Simulation summary

## α-quartz silicon(IV) oxide, silver interstitial, charge 0, spin 1/2, about C2 symmetry, nucleus: Ag with 4 O at 2.36 to 2.58 Å and 1 Si at 2.46 Å, part of the defect and with the most spin
r2SCAN on HSE06 geometries results
remark: transition-metal guests' couplings missed their lab check; this charge is never the stable one; the orbital term is left out, and may be large
axial ¹⁰⁷Ag hyperfine coupling b (A∥ = a + 2b): -6.72 MHz

## InGaZnO4 [P2/m], Ag on Ga's site, Ga and Zn ordered in rows, charge +1, spin 1/2, about Cs symmetry, nucleus: Ag with 5 O at 1.97 to 2.25 Å, part of the defect, 2.25 Å from the atom with the most spin
HSE06 results
remark: transition-metal guests' couplings missed their lab check; the orbital term is left out, and may be large
axial ¹⁰⁷Ag hyperfine coupling b (A∥ = a + 2b): -12.0 MHz